Relaxed structures from a DFT study of Ru substituting for Al at the Σ9 (221)[1-10] symmetric tilt grain boundary in CsCl-type NiAl

They can include metastable forms and reference structures, such as a clean host or a free molecule. Learned potentials proposed many of the starting structures, and made any amorphous part.

A periodic cell (Al83Ni84Ru), relaxed in r2SCAN with the first 21 atoms held:
168
Lattice="6.075 6.075 0 -6.075 6.075 0 0 0 27.7289" pbc="T T T"
Al -4.05 4.291 0.31
Al 0 4.291 0.31
Al 4.05 4.291 0.31
Ni 0 2.107 1.282
Ni -4.05 6.519 1.345
Ni 0 6.519 1.345
Ni 4.05 6.519 1.345
Ni -2.025 8.182 1.282
Ni 2.025 8.182 1.282
Ni -2.025 4.365 26.165
Ni 2.025 4.366 26.165
Ni 0 10.44 26.165
Ni -4.05 5.968 26.339
Ni 0 5.968 26.339
Ni 4.05 5.968 26.339
Al -2.025 2.268 27.45
Al 2.025 2.268 27.45
Al 0 8.343 27.45
Al 0 0.327 27.491
Al -2.025 6.402 27.491
Al 2.025 6.402 27.491
Al -2.024 5.6 2.291
Al 2.023 5.6 2.291
Al 0 11.68 2.296
Al -2.028 2.747 2.741
Al 2.026 2.748 2.743
Ni -4.055 4.214 2.743
Ni -0.003 4.213 2.749
Ni 4.05 4.214 2.743
Al -0.001 8.823 2.74
Ni -0.002 1.621 3.681
Ni -2.02 7.682 3.669
Ni 2.017 7.682 3.668
Al -4.053 6.283 4.012
Al -0.001 6.276 4.024
Al 4.05 6.282 4.011
Ni -2.029 4.836 4.542
Ni 2.026 4.835 4.542
Ni -0.002 10.911 4.551
Al -2.025 9.62 5.045
Al 2.021 9.62 5.045
Al -0.001 3.556 5.064
Ni -2.028 2.197 5.446
Ni 2.024 2.197 5.446
Ni -0.002 8.265 5.462
Al -0.002 0.837 5.975
Al -2.028 6.902 5.963
Al 2.024 6.902 5.963
Ni -4.057 5.565 6.413
Ni 4.054 5.565 6.412
Ni -0.002 5.583 6.453
Al -2.023 4.226 6.926
Al 2.016 4.226 6.927
Al -0.003 10.277 6.951
Ni -2.042 8.93 7.394
Ni 2.035 8.929 7.393
Ni -0.004 2.892 7.451
Al -4.063 7.6 7.841
Al 4.055 7.599 7.841
Al -0.004 7.618 7.878
Ni -0.004 0.146 8.385
Ni -2.03 6.264 8.375
Ni 2.022 6.264 8.375
Al -4.047 4.882 8.788
Al 4.038 4.883 8.788
Al -0.004 4.966 8.86
Ni -2.003 3.577 9.307
Ni 1.996 3.577 9.307
Ni -0.004 9.643 9.387
Al -0.004 2.135 9.789
Al -2.022 8.264 9.789
Al 2.013 8.265 9.79
Ni -4.043 6.875 10.147
Ni 4.035 6.876 10.147
Ni -0.004 7.058 10.275
Al -1.985 5.627 10.868
Al 1.976 5.627 10.868
Al -0.004 11.662 10.867
Ni -0.004 4.093 11.117
Ni -3.928 4.153 11.078
Ni 3.921 4.153 11.079
Al -2.009 2.792 11.648
Al 2.001 2.791 11.647
Ni -2.001 7.79 12.249
Ni 1.994 7.79 12.249
Ru -0.004 9.425 12.2
Ni -0.004 1.689 12.313
Ni -4.037 6.198 12.455
Ni -0.004 6.157 12.473
Ni 4.029 6.198 12.454
Al -0.004 3.804 13.583
Al -2.028 5.756 13.619
Al 2.021 5.756 13.619
Al -2.087 9.873 13.607
Al 2.079 9.872 13.606
Al -0.004 11.742 13.568
Al -0.005 7.834 14.145
Al -4.1 7.843 14.175
Al 4.089 7.843 14.174
Ni -2.027 3.959 15.133
Ni 2.019 3.959 15.133
Ni -0.003 10.014 15.112
Ni -4.042 5.632 15.201
Ni -0.004 5.627 15.198
Ni 4.034 5.632 15.202
Al -0.003 0.477 16.114
Al -2.026 6.571 16.14
Al 2.019 6.571 16.14
Al -0.003 3.335 16.6
Ni -4.059 7.943 16.599
Ni -0.002 7.939 16.587
Ni 4.054 7.943 16.599
Al -2.033 9.409 16.602
Al 2.027 9.41 16.602
Ni -2.025 4.485 17.513
Ni 2.019 4.485 17.513
Ni -0.003 10.548 17.477
Al -4.054 5.888 17.861
Al -0.003 5.889 17.866
Al 4.047 5.888 17.861
Ni -0.003 1.259 18.383
Ni -2.028 7.339 18.392
Ni 2.021 7.339 18.392
Al -2.026 2.555 18.896
Al 2.021 2.555 18.896
Al -0.003 8.63 18.892
Ni -0.002 3.911 19.3
Ni -2.025 9.984 19.287
Ni 2.021 9.984 19.286
Al -2.029 5.272 19.811
Al 2.024 5.272 19.811
Al -0.003 11.342 19.796
Ni -4.055 6.609 20.268
Ni -0.002 6.612 20.272
Ni 4.05 6.609 20.268
Al -0.002 1.889 20.77
Al -2.028 7.967 20.772
Al 2.023 7.967 20.772
Ni -2.025 3.245 21.259
Ni 2.02 3.245 21.258
Ni -0.002 9.322 21.255
Al -4.052 4.58 21.696
Al -0.002 4.582 21.702
Al 4.047 4.58 21.696
Ni -2.029 5.939 22.221
Ni 2.022 5.939 22.221
Ni -0.003 12.011 22.215
Al -4.053 7.29 22.65
Al 4.048 7.29 22.65
Al -0.002 7.292 22.651
Ni -0.002 2.53 23.166
Ni -2.028 8.607 23.164
Ni 2.024 8.607 23.164
Al -2.026 3.948 23.639
Al 2.023 3.949 23.639
Al -0.002 10.023 23.637
Ni -4.053 5.304 24.02
Ni -0.002 5.307 24.022
Ni 4.049 5.305 24.019
Al -0.001 0.491 24.742
Al -2.027 6.567 24.743
Al 2.024 6.567 24.742
Ni -4.053 8.036 24.958
Ni -0.002 8.036 24.959
Ni 4.048 8.035 24.958
Al 0 3.271 25.507
Al -2.026 9.347 25.506
Al 2.025 9.346 25.506

A periodic cell (Al83Ni84Ru), relaxed in r2SCAN with the first 21 atoms held:
168
Lattice="6.075 6.075 0 -6.075 6.075 0 0 0 27.7289" pbc="T T T"
Al -4.05 4.291 0.31
Al 0 4.291 0.31
Al 4.05 4.291 0.31
Ni 0 2.107 1.282
Ni -4.05 6.519 1.345
Ni 0 6.519 1.345
Ni 4.05 6.519 1.345
Ni -2.025 8.182 1.282
Ni 2.025 8.182 1.282
Ni -2.025 4.365 26.165
Ni 2.025 4.366 26.165
Ni 0 10.44 26.165
Ni -4.05 5.968 26.339
Ni 0 5.968 26.339
Ni 4.05 5.968 26.339
Al -2.025 2.268 27.45
Al 2.025 2.268 27.45
Al 0 8.343 27.45
Al 0 0.327 27.491
Al -2.025 6.402 27.491
Al 2.025 6.402 27.491
Al -2.027 5.596 2.29
Al 2.025 5.596 2.29
Al -0.001 11.668 2.291
Al -2.025 2.743 2.743
Al 2.022 2.743 2.743
Ni -4.051 4.209 2.744
Ni -0.002 4.212 2.739
Ni 4.045 4.209 2.744
Al -0.001 8.819 2.743
Ni -0.002 1.6 3.668
Ni -2.029 7.68 3.669
Ni 2.025 7.68 3.669
Al -4.052 6.27 4.016
Al -0.002 6.276 4.011
Al 4.049 6.27 4.016
Ni -2.025 4.829 4.541
Ni 2.021 4.83 4.542
Ni -0.002 10.893 4.542
Al -0.002 3.538 5.039
Al -2.03 9.612 5.05
Al 2.026 9.613 5.05
Ni -2.023 2.181 5.446
Ni 2.017 2.181 5.447
Ni -0.003 8.259 5.449
Al -0.002 0.811 5.963
Al -2.028 6.899 5.963
Al 2.024 6.899 5.963
Ni -4.05 5.556 6.428
Ni -0.002 5.562 6.416
Ni 4.046 5.556 6.428
Al -2.027 4.204 6.925
Al 2.021 4.204 6.926
Al -0.003 10.283 6.932
Ni -0.004 2.844 7.386
Ni -2.031 8.933 7.418
Ni 2.023 8.934 7.418
Al -4.052 7.59 7.843
Al 4.044 7.591 7.843
Al -0.004 7.596 7.853
Ni -0.004 0.164 8.386
Ni -2.019 6.234 8.369
Ni 2.011 6.234 8.369
Al -4.053 4.891 8.812
Al -0.004 4.872 8.789
Al 4.045 4.891 8.813
Ni -2.036 3.557 9.321
Ni 2.028 3.557 9.321
Ni -0.004 9.655 9.326
Al -0.004 2.168 9.776
Al -2.022 8.224 9.796
Al 2.013 8.224 9.796
Ni -0.004 6.849 10.165
Ni -4.068 6.9 10.157
Ni 4.059 6.9 10.156
Al -2.029 5.608 10.877
Al 2.021 5.609 10.877
Al -0.004 11.684 10.944
Ni -4.068 4.132 11.117
Ni -0.003 4.14 11.095
Ni 4.062 4.131 11.117
Al -2.053 2.852 11.701
Al 2.046 2.853 11.702
Al -0.004 8.906 11.664
Ni -0.003 1.765 12.251
Ni -2.001 7.807 12.321
Ni 1.994 7.808 12.322
Ni -3.994 6.215 12.431
Ni 3.986 6.215 12.431
Ni -0.004 6.194 12.484
Al -0.004 3.83 13.557
Al -2.033 5.745 13.645
Al 2.025 5.744 13.645
Al -1.97 9.933 13.589
Al 1.962 9.934 13.59
Ru -0.005 11.819 13.636
Al -4.25 7.733 14.203
Al 4.242 7.733 14.203
Al -0.005 7.833 14.195
Ni -1.993 3.884 15.093
Ni 1.987 3.884 15.093
Ni -0.004 5.6 15.23
Ni -0.004 9.984 15.178
Ni -3.949 5.512 15.375
Ni 3.941 5.511 15.377
Al -0.003 0.446 16.021
Al -2.003 6.61 16.155
Al 1.996 6.611 16.155
Al -0.003 3.31 16.608
Ni -4.05 7.929 16.603
Ni -0.003 7.936 16.629
Ni 4.045 7.929 16.602
Al -2.023 9.377 16.648
Al 2.016 9.378 16.647
Ni -2.053 4.498 17.462
Ni 2.046 4.498 17.462
Ni -0.004 10.589 17.528
Al -4.054 5.896 17.89
Al -0.004 5.884 17.876
Al 4.046 5.897 17.89
Ni -0.003 1.251 18.338
Ni -2.026 7.349 18.415
Ni 2.019 7.349 18.414
Al -2.025 2.565 18.892
Al 2.018 2.564 18.892
Al -0.004 8.641 18.913
Ni -0.002 3.905 19.26
Ni -2.029 9.987 19.313
Ni 2.024 9.987 19.313
Al -2.023 5.265 19.802
Al 2.017 5.265 19.803
Al -0.003 11.354 19.823
Ni -4.044 6.612 20.27
Ni -0.003 6.607 20.28
Ni 4.039 6.612 20.27
Al -0.003 1.891 20.754
Al -2.027 7.966 20.784
Al 2.021 7.966 20.784
Ni -2.031 3.242 21.261
Ni 2.025 3.242 21.261
Ni -0.003 9.324 21.272
Al -4.051 4.586 21.706
Al -0.003 4.574 21.691
Al 4.046 4.586 21.706
Ni -2.024 5.934 22.221
Ni 2.017 5.935 22.221
Ni -0.003 12.02 22.222
Al -4.051 7.291 22.651
Al -0.003 7.289 22.657
Al 4.046 7.291 22.651
Ni -0.002 2.532 23.159
Ni -2.025 8.61 23.169
Ni 2.02 8.609 23.169
Al -2.026 3.947 23.64
Al 2.023 3.947 23.639
Al -0.002 10.03 23.644
Ni -4.049 5.309 24.025
Ni -0.002 5.3 24.019
Ni 4.044 5.309 24.024
Al -0.001 0.494 24.742
Al -2.023 6.567 24.743
Al 2.02 6.568 24.743
Ni -4.052 8.036 24.959
Ni -0.003 8.039 24.96
Ni 4.047 8.035 24.959
Al -0.001 3.271 25.506
Al -2.026 9.347 25.509
Al 2.024 9.346 25.509

A periodic cell (Al83Ni84Ru), relaxed in r2SCAN with the first 21 atoms held:
168
Lattice="6.075 6.075 0 -6.075 6.075 0 0 0 27.7289" pbc="T T T"
Al -4.05 4.291 0.31
Al 0 4.291 0.31
Al 4.05 4.291 0.31
Ni 0 2.107 1.282
Ni -4.05 6.519 1.345
Ni 0 6.519 1.345
Ni 4.05 6.519 1.345
Ni -2.025 8.182 1.282
Ni 2.025 8.182 1.282
Ni -2.025 4.365 26.165
Ni 2.025 4.366 26.165
Ni 0 10.44 26.165
Ni -4.05 5.968 26.339
Ni 0 5.968 26.339
Ni 4.05 5.968 26.339
Al -2.025 2.268 27.45
Al 2.025 2.268 27.45
Al 0 8.343 27.45
Al 0 0.327 27.491
Al -2.025 6.402 27.491
Al 2.025 6.402 27.491
Al -2.026 5.594 2.289
Al 2.024 5.593 2.288
Al 0 11.669 2.289
Al -2.027 2.742 2.741
Al 2.024 2.741 2.743
Ni -4.052 4.209 2.742
Ni -0.003 4.209 2.743
Ni 4.048 4.209 2.742
Al -0.001 8.817 2.742
Ni -0.005 1.602 3.667
Ni -2.024 7.677 3.667
Ni 2.023 7.675 3.667
Al -4.051 6.271 4.011
Al -0.001 6.271 4.013
Al 4.048 6.27 4.013
Ni -2.027 4.822 4.54
Ni 2.023 4.825 4.54
Ni -0.003 10.897 4.54
Al -0.002 3.535 5.047
Al -2.026 9.61 5.047
Al 2.023 9.611 5.042
Ni -2.029 2.18 5.446
Ni 2.023 2.181 5.442
Ni 0 8.254 5.447
Al -0.002 0.82 5.96
Al -2.026 6.895 5.96
Al 2.023 6.889 5.962
Ni -4.051 5.552 6.418
Ni -0.005 5.555 6.421
Ni 4.052 5.555 6.421
Al -2.027 4.202 6.928
Al 2.023 4.203 6.922
Al -0.002 10.277 6.928
Ni -0.004 2.855 7.411
Ni -2.027 8.93 7.411
Ni 2.022 8.922 7.393
Al -4.053 7.59 7.834
Al -0.002 7.586 7.856
Al 4.046 7.586 7.856
Ni -0.004 0.164 8.364
Ni -2.027 6.239 8.364
Ni 2.022 6.228 8.368
Al -4.054 4.874 8.803
Al -0.004 4.895 8.811
Al 4.047 4.895 8.811
Ni -2.019 3.56 9.322
Ni 2.022 3.559 9.317
Ni -0.012 9.634 9.322
Al -0.015 2.152 9.786
Al -2.018 8.227 9.787
Al 2.021 8.241 9.764
Ni -4.054 6.886 10.135
Ni 0.005 6.903 10.211
Ni 4.038 6.902 10.21
Al -2.021 5.611 10.846
Al -0.01 11.686 10.846
Al 2.022 5.574 10.857
Ni -4.052 4.146 11.119
Ni 0.006 4.121 11.109
Ni 4.04 4.121 11.109
Al 2.023 2.789 11.65
Al -2.055 2.89 11.728
Al 0.026 8.967 11.728
Ni 2.023 7.682 12.174
Ni -0.027 1.704 12.288
Ni -2 7.78 12.288
Ni -4.051 6.212 12.447
Ni -0.035 6.165 12.508
Ni 4.082 6.166 12.508
Al 0.007 3.784 13.597
Al -2.094 5.656 13.577
Al 2.023 5.701 13.598
Al -2.037 9.859 13.597
Al 0.064 11.729 13.575
Ru 2.021 9.777 13.653
Al -4.053 7.863 14.165
Al 0.203 7.899 14.17
Al 3.839 7.899 14.17
Ni 2.022 3.961 15.148
Ni -1.979 3.999 15.181
Ni -4.053 5.675 15.221
Ni 0.005 5.653 15.168
Ni 4.039 5.653 15.169
Ni -0.052 10.074 15.183
Al -0.022 0.509 16.114
Al 2.022 6.542 16.142
Al -2.008 6.584 16.115
Al 2.022 9.421 16.511
Al -0.001 3.348 16.625
Ni -4.053 7.938 16.589
Ni 0 7.953 16.598
Ni 4.046 7.952 16.598
Al -2.03 9.422 16.627
Ni -2.035 4.503 17.538
Ni 2.021 4.47 17.524
Ni 0.004 10.579 17.537
Al -4.053 5.895 17.857
Al 0.003 5.895 17.866
Al 4.04 5.895 17.866
Ni -0.004 1.25 18.391
Ni -2.028 7.325 18.392
Ni 2.022 7.375 18.376
Al 2.022 2.545 18.897
Al -2.02 2.564 18.898
Al -0.011 8.639 18.898
Ni 0.01 3.913 19.304
Ni -2.039 9.989 19.305
Ni 2.023 9.995 19.29
Al -2.024 5.274 19.823
Al 2.022 5.29 19.809
Al -0.007 11.349 19.823
Ni -4.052 6.605 20.273
Ni -0.003 6.622 20.269
Ni 4.049 6.622 20.269
Al 0 1.895 20.775
Al -2.03 7.97 20.776
Al 2.022 7.974 20.768
Ni -2.026 3.248 21.261
Ni 2.022 3.255 21.25
Ni -0.004 9.323 21.261
Al -4.052 4.581 21.702
Al -0.002 4.589 21.703
Al 4.046 4.589 21.703
Ni -2.031 5.942 22.224
Ni 2.021 5.948 22.223
Ni 0 12.017 22.224
Al -4.052 7.296 22.652
Al -0.004 7.294 22.652
Al 4.05 7.294 22.651
Ni 0 2.536 23.167
Ni -2.029 8.611 23.168
Ni 2.023 8.607 23.165
Al -2.026 3.95 23.64
Al 2.024 3.952 23.638
Al -0.002 10.025 23.64
Ni -4.052 5.307 24.022
Ni -0.003 5.308 24.023
Ni 4.049 5.309 24.023
Al 0 0.494 24.744
Al -2.027 6.569 24.744
Al 2.023 6.569 24.744
Ni -4.052 8.039 24.96
Ni -0.002 8.037 24.96
Ni 4.048 8.036 24.96
Al 0 3.273 25.508
Al -2.026 9.348 25.508
Al 2.024 9.348 25.507

A periodic cell (Al83Ni84Ru), relaxed in r2SCAN with the first 21 atoms held:
168
Lattice="6.075 6.075 0 -6.075 6.075 0 0 0 27.7289" pbc="T T T"
Al -4.05 4.291 0.31
Al 0 4.291 0.31
Al 4.05 4.291 0.31
Ni 0 2.107 1.282
Ni -4.05 6.519 1.345
Ni 0 6.519 1.345
Ni 4.05 6.519 1.345
Ni -2.025 8.182 1.282
Ni 2.025 8.182 1.282
Ni -2.025 4.365 26.165
Ni 2.025 4.366 26.165
Ni 0 10.44 26.165
Ni -4.05 5.968 26.339
Ni 0 5.968 26.339
Ni 4.05 5.968 26.339
Al -2.025 2.268 27.45
Al 2.025 2.268 27.45
Al 0 8.343 27.45
Al 0 0.327 27.491
Al -2.025 6.402 27.491
Al 2.025 6.402 27.491
Al -2.025 5.576 2.283
Al 2.024 5.577 2.283
Al 0 11.652 2.284
Al -2.025 2.728 2.749
Al 2.023 2.728 2.749
Ni -4.053 4.196 2.741
Ni -0.002 4.198 2.741
Ni 4.048 4.196 2.741
Al -0.001 8.802 2.749
Ni -0.002 1.577 3.665
Ni -2.028 7.652 3.661
Ni 2.024 7.652 3.661
Al -4.052 6.249 4.011
Al 4.049 6.249 4.01
Al -0.002 6.25 4.012
Ni -2.027 4.8 4.536
Ni 2.022 4.8 4.536
Ni -0.003 10.87 4.537
Al -0.002 3.508 5.042
Al -2.028 9.581 5.042
Al 2.024 9.582 5.042
Ni -2.026 2.148 5.448
Ni 2.02 2.148 5.449
Ni -0.003 8.228 5.443
Al -0.003 0.782 5.963
Al -2.027 6.863 5.959
Al 2.022 6.864 5.959
Ni -4.05 5.523 6.412
Ni -0.002 5.526 6.42
Ni 4.045 5.523 6.411
Al -2.028 4.168 6.916
Al 2.021 4.168 6.916
Al -0.004 10.241 6.927
Ni -0.004 2.808 7.403
Ni -2.034 8.889 7.401
Ni 2.026 8.889 7.401
Al -0.004 7.554 7.848
Al -4.055 7.543 7.854
Al 4.046 7.543 7.853
Ni -0.005 0.112 8.376
Ni -2.028 6.19 8.367
Ni 2.019 6.19 8.367
Al -4.056 4.845 8.799
Al 4.046 4.845 8.799
Al -0.005 4.85 8.796
Ni -2.025 3.52 9.298
Ni 2.016 3.521 9.299
Ni -0.005 9.597 9.335
Al -0.005 2.091 9.778
Al -2.027 8.191 9.767
Al 2.016 8.191 9.767
Ni -4.032 6.832 10.198
Ni 4.022 6.832 10.197
Ni -0.006 6.854 10.183
Al -2.021 5.541 10.88
Al 2.01 5.541 10.88
Al -0.005 11.631 10.892
Ni -4.048 4.091 11.102
Ni -0.005 4.071 11.076
Ni 4.04 4.092 11.102
Al -2.026 2.801 11.653
Al 2.016 2.801 11.651
Al -0.004 8.877 11.715
Ni -2.055 7.717 12.218
Ni 2.045 7.717 12.219
Ni -0.004 1.681 12.292
Ni -4.059 6.117 12.5
Ni -0.004 6.109 12.458
Ni 4.051 6.118 12.5
Al -0.004 3.793 13.568
Al -1.974 9.786 13.623
Al 1.963 9.785 13.624
Al -0.005 11.822 13.641
Al -2.006 5.789 13.655
Al 1.998 5.788 13.655
Ru -0.01 7.963 14.081
Al -4.082 7.841 14.164
Al 4.071 7.84 14.164
Ni -2.039 3.95 15.111
Ni 2.03 3.95 15.112
Ni -4.02 5.635 15.213
Ni -0.004 5.592 15.237
Ni 4.011 5.635 15.214
Ni -0.004 10.125 15.223
Al -0.004 0.505 16.148
Al -2.001 6.701 16.082
Al 1.994 6.7 16.082
Al -0.004 3.372 16.599
Ni -4.068 7.981 16.598
Ni -0.002 8.014 16.625
Ni 4.062 7.981 16.598
Al -2.04 9.454 16.63
Al 2.033 9.454 16.63
Ni -2.023 4.575 17.469
Ni 2.015 4.575 17.47
Ni -0.003 10.611 17.565
Al -4.046 5.941 17.859
Al -0.004 5.943 17.865
Al 4.038 5.94 17.859
Ni -0.004 1.321 18.388
Ni -2.034 7.375 18.384
Ni 2.026 7.375 18.384
Al -2.031 2.62 18.879
Al 2.024 2.619 18.879
Al -0.004 8.661 18.923
Ni -0.003 3.954 19.284
Ni -2.025 10.032 19.284
Ni 2.02 10.032 19.283
Al -2.03 5.308 19.804
Al 2.024 5.308 19.804
Al -0.003 11.394 19.829
Ni -0.003 6.631 20.277
Ni -4.052 6.658 20.259
Ni 4.046 6.658 20.259
Al -0.003 1.933 20.768
Al -2.025 8.002 20.768
Al 2.019 8.002 20.768
Ni -2.035 3.278 21.254
Ni 2.029 3.277 21.255
Ni -0.003 9.353 21.276
Al -4.053 4.616 21.696
Al -0.003 4.605 21.696
Al 4.047 4.617 21.695
Ni -2.027 5.965 22.218
Ni 2.019 5.965 22.218
Ni -0.003 12.05 22.226
Al -4.049 7.319 22.644
Al 4.044 7.32 22.644
Al -0.003 7.314 22.651
Ni -0.002 2.554 23.163
Ni -2.026 8.632 23.163
Ni 2.021 8.632 23.162
Al -2.028 3.968 23.637
Al 2.024 3.969 23.637
Al -0.002 10.049 23.643
Ni -4.049 5.333 24.015
Ni -0.003 5.323 24.017
Ni 4.045 5.334 24.014
Al -0.001 0.508 24.747
Al -2.025 6.582 24.745
Al 2.021 6.582 24.745
Ni -4.05 8.047 24.956
Ni -0.003 8.048 24.958
Ni 4.045 8.046 24.956
Al -0.001 3.284 25.503
Al -2.026 9.364 25.501
Al 2.024 9.363 25.501

A periodic cell (Al83Ni84Ru), relaxed in r2SCAN with the first 21 atoms held:
168
Lattice="6.075 6.075 0 -6.075 6.075 0 0 0 27.7289" pbc="T T T"
Al -4.05 4.291 0.31
Al 0 4.291 0.31
Al 4.05 4.291 0.31
Ni 0 2.107 1.282
Ni -4.05 6.519 1.345
Ni 0 6.519 1.345
Ni 4.05 6.519 1.345
Ni -2.025 8.182 1.282
Ni 2.025 8.182 1.282
Ni -2.025 4.365 26.165
Ni 2.025 4.366 26.165
Ni 0 10.44 26.165
Ni -4.05 5.968 26.339
Ni 0 5.968 26.339
Ni 4.05 5.968 26.339
Al -2.025 2.268 27.45
Al 2.025 2.268 27.45
Al 0 8.343 27.45
Al 0 0.327 27.491
Al -2.025 6.402 27.491
Al 2.025 6.402 27.491
Al -2.025 5.578 2.284
Al 2.024 5.579 2.285
Al 0 11.672 2.286
Al -2.026 2.733 2.745
Al 2.024 2.733 2.745
Ni -4.054 4.205 2.735
Ni 4.05 4.205 2.735
Al -0.001 8.813 2.742
Ni -0.002 4.196 2.752
Ni -0.002 1.6 3.681
Ni -2.02 7.657 3.655
Ni 2.017 7.657 3.655
Al -4.051 6.262 4.009
Al -0.001 6.255 4.016
Al 4.049 6.262 4.009
Ni -2.022 4.814 4.542
Ni 2.019 4.814 4.542
Ni -0.001 10.888 4.529
Al -2.029 9.595 5.027
Al 2.026 9.595 5.027
Al -0.001 3.523 5.074
Ni -2.029 2.168 5.443
Ni 2.026 2.168 5.442
Ni -0.002 8.244 5.433
Al -0.002 0.804 5.972
Al -2.025 6.878 5.952
Al 2.022 6.878 5.952
Ni -4.045 5.528 6.402
Ni 4.043 5.529 6.402
Ni -0.002 5.555 6.448
Al -2.019 4.187 6.926
Al 2.015 4.187 6.925
Al -0.002 10.262 6.904
Ni -2.037 8.911 7.375
Ni 2.032 8.911 7.375
Ni -0.003 2.828 7.476
Al -4.05 7.564 7.827
Al 4.046 7.563 7.828
Al -0.002 7.587 7.85
Ni -0.001 0.119 8.371
Ni -2.013 6.22 8.358
Ni 2.008 6.219 8.358
Al -4.056 4.849 8.796
Al 4.052 4.85 8.797
Al -0.003 4.899 8.831
Ni -1.993 3.529 9.306
Ni 1.989 3.529 9.306
Ni -0.002 9.613 9.278
Al -2.028 8.237 9.771
Al 2.024 8.236 9.771
Al -0.003 2.025 9.873
Ni -3.985 6.825 10.105
Ni 3.979 6.825 10.107
Ni -0.003 6.963 10.225
Al -1.978 5.598 10.876
Al 1.973 5.598 10.876
Ru -0.001 11.662 10.944
Ni -0.002 4.085 11.095
Ni -3.954 4.156 11.108
Ni 3.95 4.157 11.109
Al -2.032 2.767 11.647
Al 2.028 2.767 11.646
Al -0.002 9.122 11.681
Ni -1.948 7.815 12.286
Ni 1.944 7.814 12.285
Ni -0.002 1.743 12.409
Ni -4.03 6.266 12.422
Ni 4.028 6.266 12.423
Ni -0.001 6.147 12.488
Al -0.001 11.755 13.52
Al -0.001 3.839 13.592
Al -2.044 5.786 13.63
Al 2.041 5.786 13.63
Al -2.06 9.881 13.603
Al 2.057 9.881 13.604
Al -0.003 7.888 14.145
Al -4.109 7.877 14.19
Al 4.106 7.877 14.191
Ni -0.001 10.067 15.14
Ni -2.03 3.999 15.155
Ni 2.028 3.999 15.155
Ni -4.044 5.644 15.205
Ni 4.041 5.644 15.206
Ni -0.001 5.66 15.195
Al -0.001 0.501 16.095
Al -2.024 6.589 16.149
Al 2.022 6.588 16.15
Al -0.001 3.36 16.608
Ni -4.05 7.964 16.602
Ni 0 7.97 16.595
Ni 4.05 7.964 16.603
Al -2.024 9.432 16.616
Al 2.022 9.432 16.616
Ni -2.026 4.505 17.528
Ni 2.025 4.504 17.529
Ni 0 10.588 17.52
Al -4.054 5.907 17.864
Al -0.001 5.911 17.868
Al 4.051 5.907 17.865
Ni -0.001 1.277 18.374
Ni -2.028 7.359 18.4
Ni 2.026 7.36 18.4
Al -2.024 2.57 18.904
Al 2.022 2.57 18.903
Al -0.001 8.649 18.898
Ni 0 3.926 19.297
Ni -2.025 10.004 19.302
Ni 2.024 10.004 19.302
Al -2.025 5.288 19.82
Al 2.022 5.288 19.82
Al -0.001 11.364 19.816
Ni -4.05 6.622 20.272
Ni -0.001 6.628 20.274
Ni 4.048 6.622 20.272
Al -0.001 1.902 20.77
Al -2.027 7.98 20.778
Al 2.024 7.981 20.778
Ni -2.025 3.257 21.264
Ni 2.021 3.257 21.263
Ni -0.002 9.334 21.261
Al -4.051 4.593 21.704
Al -0.002 4.594 21.703
Al 4.047 4.593 21.704
Ni -2.027 5.95 22.228
Ni 2.021 5.951 22.228
Ni -0.003 12.024 22.223
Al -4.052 7.3 22.652
Al -0.002 7.302 22.653
Al 4.049 7.3 22.652
Ni -0.001 2.541 23.165
Ni -2.028 8.615 23.168
Ni 2.024 8.615 23.168
Al -2.026 3.956 23.643
Al 2.024 3.956 23.642
Al -0.001 10.031 23.642
Ni -4.052 5.313 24.022
Ni -0.002 5.314 24.023
Ni 4.048 5.313 24.022
Al -0.001 0.498 24.745
Al -2.026 6.573 24.746
Al 2.024 6.573 24.746
Ni -4.053 8.039 24.96
Ni -0.002 8.039 24.96
Ni 4.048 8.039 24.96
Al -0.001 3.276 25.506
Al -2.026 9.351 25.508
Al 2.025 9.35 25.508
